{"formula": "AsS2", "sg": "P21", "case": "Fe substituting for S (site 4 of 8), 1 in 16", "xc": "PBEsol+SOC", "total spin moment per cell [μB]": 2.002, "maximum local spin moment [μB]": 2.087, "maximum absolute site-resolved orbital moment m_orb [μB]": 0.071}